First-principles data

r2SCAN ΔSCF on r2SCAN+rVV10 geometries gives a surface Si atom (bonded to O and 2 Si, and to C of the adsorbate; 1.4 Å below the adsorbate-free surface's top heavy atom) beside reacted C2H4 (inserted into a surface Si-Si bond) on OH/H-terminated Si(100)-(2×1) (one of each per dimer, all OH on the same side of the dimer row) (adsorbate coverage of 0.85 per nm²) (remark: other products may be lower) a BE(Si 2p3/2) relative to E_vac of the surface prior to adsorption (single-line experimental calibration) of 104.67 eV, a Si 2p3/2 relative binding energy (substrate line set to zero) of 1.10 eV, a Si 2p3/2 XPS shift due to initial-state effects, measured from the substrate's own peak of 0.48 eV and a final-state (screening) contribution to the Si 2p3/2 binding energy shift from the substrate line of 0.62 eV.